DFT results

crystal  space group  system  method  remark  average phonon-defect relaxation rate 1/τ at 2 THz, force-constant change only [ns⁻¹]  average phonon-defect relaxation rate 1/τ at 3 THz, force-constant change only [ns⁻¹]  average phonon-defect relaxation rate 1/τ at 4 THz, force-constant change only [ns⁻¹]  average phonon-defect relaxation rate 1/τ at 6 THz, force-constant change only [ns⁻¹]  average phonon-defect relaxation rate 1/τ at 8 THz, force-constant change only [ns⁻¹]  average phonon-defect relaxation rate 1/τ at 12 THz, force-constant change only [ns⁻¹]
3C-SiC  F-43m  Ti on C's site, charge +2, Ti relaxed off the site, like an interstitial beside a vacancy, no free-carrier scattering, 1e20 defects/cm³  PBEsol (partly with r²SCAN force constants) + T-matrix and Boltzmann transport  the same calculation in r2SCAN missed its lab check on dopants that give free carriers; the defect's scattering is probably a little low; from a small supercell, whose images affect the defect strongly  0.53  3.4  17  250  210  230